First-principles data

| Crystal | Symmetry | Functional | Remark | Energy of mixing from DyVO4 and BiVO4 in the I41/amd structure [meV/atom] |
|---|---|---|---|---|
| DyBiV2O8 | #119 | HSE | doubtful: it includes the strain energy of another functional's geometry | 3.477 |